First-principles data

compound; space group; system; method; remark; result
ZrSnO4; I41/a; holes; r2SCAN with spin–orbit coupling; -; "300 K Seebeck coefficient when doped to 1e+18 carriers per cubic centimeter 741 uV/K; 300 K Seebeck coefficient when doped to 1e+19 carriers per cubic centimeter 544 uV/K; 300 K Seebeck coefficient when doped to 1e+20 carriers per cubic centimeter 349 uV/K; 300 K Seebeck coefficient when doped to 1e+21 carriers per cubic centimeter 180 uV/K"
SrGa2As2 (strontium gallium arsenide); P2/m; -; r2SCAN with spin–orbit coupling; The undoped crystal's own electrons and holes change the coefficient by 10 μV/K or more up to 10¹⁹ per cm³ at 900 K, and the second set's often at heavier doping and lower temperature too. Those values hang on the gap, and on giving electrons and holes the same relaxation time. r2SCAN usually makes a gap too narrow. HSE06 gives these bands a gap of 0.83 eV; "electrical conductivity per relaxation time σ/τ of the undoped material in its most conductive direction at 300 K 1.6e-05 ×10¹⁸ per Ω m s; electrical conductivity per relaxation time σ/τ of the undoped material in its most conductive direction at 600 K 0.014 ×10¹⁸ per Ω m s; electrical conductivity per relaxation time σ/τ of the undoped material in its most conductive direction at 900 K 0.17 ×10¹⁸ per Ω m s; σ/τ (no doping, second principal direction, T = 300 K) 1.5e-05 ×10¹⁸ per Ω m s; σ/τ (no doping, second principal direction, T = 600 K) 0.012 ×10¹⁸ per Ω m s; σ/τ (no doping, second principal direction, T = 900 K) 0.14 ×10¹⁸ per Ω m s"